ωB97M-V/SMD//B3LYP-D4 gives the first transition state in the aqueous cleavage of the Ge-H bond of Ge(GeH3)(OH)2-H (a cluster model of germanium) by water (3 further explicit waters, in pure water, associative path; at this point: Ge-O forms and 2 H transfers) a Wiberg bond index (WBI) for the Ge-H bond to the departing group of 0.89, an IAO atomic charge at the Ge centre of 1.04 e, an IAO-derived partial atomic charge on the H being displaced of -0.13 e and a Ge-O Wiberg bond order (forming bond) of 0.43.
ωB97M-V/SMD//B3LYP-D4 gives the intermediate in the aqueous oxidation of the Ge-H bond of Ge(GeH3)(OH)2-H (a cluster model of germanium) by HO2⁻ (3 further explicit waters, etchant at 1 mol/L, multistep oxidation; at this point: adduct) a Wiberg bond index (WBI) for the Ge-H bond to the departing group of 0.87, an IAO atomic charge at the Ge centre of 1.04 e and an IAO-derived partial atomic charge on the H being displaced of -0.14 e.
ωB97M-V/SMD//B3LYP-D4 predicts that the first transition state in the aqueous oxidation of the Ge-H bond of Ge(GeH3)2F-H (a cluster model of germanium) by H2O2 (3 further explicit waters, etchant at 1 mol/L, multistep oxidation; at this point: Ge-O forms and 2 H transfers) has a Wiberg bond index (WBI) for the Ge-H bond to the departing group of 0.92, an IAO atomic charge at the Ge centre of 0.57 e, an IAO-derived partial atomic charge on the H being displaced of -0.10 e and a Ge-O Wiberg bond order (forming bond) of 0.42.
ωB97M-V/SMD//B3LYP-D4 gives the transition state in the aqueous cleavage of the Ge-H bond of GeH(GeH3)2-H (a cluster model of germanium) by HO2⁻ (keeping its O-O bond) (3 further explicit waters, etchant at 1 mol/L, direct path with no adduct; at this point: Ge-O forms, Ge-H breaks and H transfer) a Wiberg bond index (WBI) for the Ge-H bond to the departing group of 0.27, an IAO atomic charge at the Ge centre of 0.44 e, an IAO-derived partial atomic charge on the H being displaced of -0.29 e and a Ge-O Wiberg bond order (forming bond) of 0.61.
ωB97M-V/SMD//B3LYP-D4 predicts that the second transition state in the aqueous cleavage of the Ge-H bond of Ge(OH)3-H by HF (3 further explicit waters, etchant at 1 mol/L, associative path; at this point: Ge-H breaks and H transfer) has a Wiberg bond index (WBI) for the Ge-H bond to the departing group of 0.26, an IAO atomic charge at the Ge centre of 1.74 e and an IAO-derived partial atomic charge on the H being displaced of -0.16 e.
ωB97M-V/SMD//B3LYP-D4 gives the transition state in the aqueous cleavage of the Ge-H bond of GeH3-H by water (3 further explicit waters, in pure water, direct path with no adduct; at this point: Ge-O forms, Ge-H breaks and 4 H transfers) a Wiberg bond index (WBI) for the Ge-H bond to the departing group of 0.54, an IAO atomic charge at the Ge centre of 0.58 e, an IAO-derived partial atomic charge on the H being displaced of -0.29 e and a Ge-O Wiberg bond order (forming bond) of 0.39.
ωB97M-V/SMD//B3LYP-D4 gives the transition state in the aqueous oxidation of the Ge-H bond of Ge(SiH3)2(OH)-H (a cluster model of SiGe) by peracetic acid (3 further explicit waters, etchant at 1 mol/L, one-step oxidation; at this point: Ge-O forms, H-O forms, Ge-H breaks, O-O breaks and 2 H transfers) (remark: probably too high, as this functional overestimates saddles with a long O-O bond) a Wiberg bond index (WBI) for the Ge-H bond to the departing group of 0.66, an IAO atomic charge at the Ge centre of 0.54 e, an IAO-derived partial atomic charge on the H being displaced of 0.01 e and a Ge-O Wiberg bond order (forming bond) of 0.11.
ωB97M-V/SMD//B3LYP-D4 gives the transition state in the aqueous oxidation of the Ge-H bond of Ge(SiH3)2(OH)-H (a cluster model of SiGe) by H2O2 (3 further explicit waters, etchant at 1 mol/L, one-step oxidation; at this point: Ge-O forms, H-O forms, Ge-H breaks, O-O breaks and 3 H transfers) (remark: probably too high, as this functional overestimates saddles with a long O-O bond) a Wiberg bond index (WBI) for the Ge-H bond to the departing group of 0.60, an IAO atomic charge at the Ge centre of 0.52 e, an IAO-derived partial atomic charge on the H being displaced of 0.03 e and a Ge-O Wiberg bond order (forming bond) of 0.11.
ωB97M-V/SMD//B3LYP-D4 gives the transition state in the aqueous cleavage of the Ge-H bond of GeH2(SiH3)-H (a cluster model of SiGe) by HF2⁻ (3 further explicit waters, etchant at 1 mol/L, direct path with no adduct; at this point: Ge-F forms, Ge-H breaks and H transfer) a Wiberg bond index (WBI) for the Ge-H bond to the departing group of 0.37, an IAO atomic charge at the Ge centre of 0.53 e, an IAO-derived partial atomic charge on the H being displaced of -0.26 e and a Ge-F Wiberg bond order (forming bond) of 0.36.
ωB97M-V/SMD//B3LYP-D4 gives the transition state in the aqueous oxidation of the Ge-H bond of GeH(SiH3)2-H (a cluster model of SiGe) by peracetic acid (3 further explicit waters, etchant at 1 mol/L, one-step oxidation; at this point: Ge-O forms, H-O forms, Ge-H breaks, O-O breaks and 2 H transfers) (remark: probably too high, as this functional overestimates saddles with a long O-O bond) a Wiberg bond index (WBI) for the Ge-H bond to the departing group of 0.67, an IAO atomic charge at the Ge centre of 0.10 e, an IAO-derived partial atomic charge on the H being displaced of 0.03 e and a Ge-O Wiberg bond order (forming bond) of 0.11.
ωB97M-V/SMD//B3LYP-D4 gives the first transition state in the aqueous cleavage of the Ge-H bond of Ge(SiH3)3-H (a cluster model of SiGe) by F⁻ (3 further explicit waters, etchant at 1 mol/L, direct path with no adduct; at this point: Ge-F forms, Ge-O forms and Ge-H breaks) a Wiberg bond index (WBI) for the Ge-H bond to the departing group of 0.04, an IAO atomic charge at the Ge centre of 0.34 e and an IAO-derived partial atomic charge on the H being displaced of -0.52 e.
ωB97M-V/SMD//B3LYP-D4 gives the first intermediate in the aqueous cleavage of the Ge-H bond of GeH3-H by OH⁻ (3 further explicit waters, etchant at 1 mol/L, associative path; at this point: adduct) a Wiberg bond index (WBI) for the Ge-H bond to the departing group of 0.76, an IAO atomic charge at the Ge centre of 0.49 e, an IAO-derived partial atomic charge on the H being displaced of -0.26 e and a Ge-O Wiberg bond order (new bond) of 0.28.
ωB97M-V/SMD//B3LYP-D4 predicts that the transition state in the aqueous cleavage of the Ge-H bond of GeH(GeH3)2-H (a cluster model of germanium) by F⁻ (6 further explicit waters, etchant at 1 mol/L, direct path with no adduct; at this point: Ge-F forms, Ge-H breaks and H transfer) has a Wiberg bond index (WBI) for the Ge-H bond to the departing group of 0.20, an IAO atomic charge at the Ge centre of 0.51 e, an IAO-derived partial atomic charge on the H being displaced of -0.23 e and a Ge-F Wiberg bond order (forming bond) of 0.43.
ωB97M-V/SMD//B3LYP-D4 gives the transition state in the aqueous oxidation of the Ge-H bond of GeH(GeH3)2-H (a cluster model of germanium) by H2O2 (4 further explicit waters, etchant at 1 mol/L, one-step oxidation; at this point: Ge-O forms, H-O forms, Ge-H breaks, O-O breaks and 3 H transfers) (remark: probably too high, as this functional overestimates saddles with a long O-O bond) a Wiberg bond index (WBI) for the Ge-H bond to the departing group of 0.63, an IAO atomic charge at the Ge centre of 0.20 e, an IAO-derived partial atomic charge on the H being displaced of 0.04 e and a Ge-O Wiberg bond order (forming bond) of 0.12.
ωB97M-V/SMD//B3LYP-D4 predicts that the first transition state in the aqueous cleavage of the Ge-H bond of Ge(OH)3-H by OH⁻ (3 further explicit waters, etchant at 1 mol/L, associative path; at this point: Ge-O forms and H transfer) has a Wiberg bond index (WBI) for the Ge-H bond to the departing group of 0.85, an IAO atomic charge at the Ge centre of 1.46 e, an IAO-derived partial atomic charge on the H being displaced of -0.15 e and a Ge-O Wiberg bond order (forming bond) of 0.29.
ωB97M-V/SMD//B3LYP-D4 gives the transition state in the aqueous cleavage of the Ge-H bond of GeH(GeH3)2-H (a cluster model of germanium) by HCl (3 further explicit waters, etchant at 1 mol/L, its parts already together, direct path with no adduct; at this point: Ge-Cl forms, Ge-H breaks and 2 H transfers) a Wiberg bond index (WBI) for the Ge-H bond to the departing group of 0.41, an IAO atomic charge at the Ge centre of 0.27 e, an IAO-derived partial atomic charge on the H being displaced of -0.16 e and a Ge-Cl Wiberg bond order (forming bond) of 0.29.
ωB97M-V/SMD//B3LYP-D4 gives the intermediate in the aqueous oxidation of the Ge-H bond of Ge(GeH3)F2-H (a cluster model of germanium) by H2O2 (3 further explicit waters, etchant at 1 mol/L, multistep oxidation; at this point: adduct) a Wiberg bond index (WBI) for the Ge-H bond to the departing group of 0.91, an IAO atomic charge at the Ge centre of 1.08 e, an IAO-derived partial atomic charge on the H being displaced of -0.10 e and a Ge-O Wiberg bond order (new bond) of 0.60.
ωB97M-V/SMD//B3LYP-D4 predicts that the intermediate in the aqueous cleavage of the Ge-H bond of Ge(SiH3)2(OH)-H (a cluster model of SiGe) by HF (3 further explicit waters, etchant at 1 mol/L, associative path; at this point: adduct) has a Wiberg bond index (WBI) for the Ge-H bond to the departing group of 0.94, an IAO atomic charge at the Ge centre of 0.50 e, an IAO-derived partial atomic charge on the H being displaced of -0.08 e and a Ge-F Wiberg bond order (new bond) of 0.47.
ωB97M-V/SMD//B3LYP-D4 gives the second transition state in the aqueous cleavage of the Ge-H bond of GeH(SiH3)F-H (a cluster model of SiGe) by F⁻ (3 further explicit waters, etchant at 1 mol/L, associative path; at this point: Ge-F forms, Ge-H breaks and 2 H transfers) a Wiberg bond index (WBI) for the Ge-H bond to the departing group of 0.36, an IAO atomic charge at the Ge centre of 0.93 e and an IAO-derived partial atomic charge on the H being displaced of -0.28 e.
ωB97M-V/SMD//B3LYP-D4 predicts that the transition state in the aqueous oxidation of the Ge-H bond of GeH(GeH3)2-H (a cluster model of germanium) by HO2⁻ (6 further explicit waters, etchant at 1 mol/L, one-step oxidation; at this point: Ge-O forms, H-O forms, Ge-H breaks and O-O breaks) (remark: probably too high, as this functional overestimates saddles with a long O-O bond) has a Wiberg bond index (WBI) for the Ge-H bond to the departing group of 0.62, an IAO atomic charge at the Ge centre of 0.18 e, an IAO-derived partial atomic charge on the H being displaced of 0.06 e and a Ge-O Wiberg bond order (forming bond) of 0.16.
ωB97M-V/SMD//B3LYP-D4 predicts that the second transition state in the aqueous oxidation of the Ge-H bond of Ge(OH)3-H by HO2⁻ (3 further explicit waters, etchant at 1 mol/L, multistep oxidation; at this point: H-O forms, Ge-H breaks and O-O breaks) (remark: probably too high, as this functional overestimates saddles with a long O-O bond) has a Wiberg bond index (WBI) for the Ge-H bond to the departing group of 0.53, an IAO atomic charge at the Ge centre of 1.53 e and an IAO-derived partial atomic charge on the H being displaced of -0.05 e.
ωB97M-V/SMD//B3LYP-D4 predicts that the second transition state in the aqueous oxidation of the Ge-H bond of GeH(SiH3)(OH)-H (a cluster model of SiGe) by HO2⁻ (3 further explicit waters, etchant at 1 mol/L, multistep oxidation; at this point: H-O forms, Ge-H breaks and O-O breaks) (remark: probably too high, as this functional overestimates saddles with a long O-O bond) has a Wiberg bond index (WBI) for the Ge-H bond to the departing group of 0.59, an IAO atomic charge at the Ge centre of 0.77 e and an IAO-derived partial atomic charge on the H being displaced of -0.03 e.
ωB97M-V/SMD//B3LYP-D4 gives the first transition state in the aqueous oxidation of the Ge-H bond of Ge(GeH3)(OH)2-H (a cluster model of germanium) by HO2⁻ (3 further explicit waters, etchant at 1 mol/L, multistep oxidation; at this point: Ge-O forms and H transfer) a Wiberg bond index (WBI) for the Ge-H bond to the departing group of 0.89, an IAO atomic charge at the Ge centre of 1.03 e, an IAO-derived partial atomic charge on the H being displaced of -0.12 e and a Ge-O Wiberg bond order (forming bond) of 0.11.
ωB97M-V/SMD//B3LYP-D4 gives the transition state in the aqueous cleavage of the Ge-H bond of GeH(SiH3)2-H (a cluster model of SiGe) by water (3 further explicit waters, in pure water, direct path with no adduct; at this point: Ge-O forms, Ge-H breaks and 4 H transfers) a Wiberg bond index (WBI) for the Ge-H bond to the departing group of 0.53, an IAO atomic charge at the Ge centre of 0.27 e, an IAO-derived partial atomic charge on the H being displaced of -0.30 e and a Ge-O Wiberg bond order (forming bond) of 0.36.